| Formula | Theory | Remark | Log10 of the backward rate constant in s⁻¹ (300 °C, per site at unit coverages) |
|---|---|---|---|
| reaction RhCl(CO)2* + Al* → Rh(CO)2* + AlCl* on the Rh(111) surface | harmonic transition-state theory on rev-vdW-DF2 | this method missed its lab check on barriers; a ligand is bound by another atom than usual; the saddle is only one stage's, and another may be higher; DFT didn't follow the whole path | 4.0 |